Simulation summary

compound & symmetry & theory & remark & highest optical phonon frequency at Γ [cm-1] \\
\hline
Mn$_3$Co$_3$Pt$_2$Ni$_2$ & P4mm, no. 99 & MACE-MPA-0 (machine-learned potential) & without LO-TO splitting & 238 \\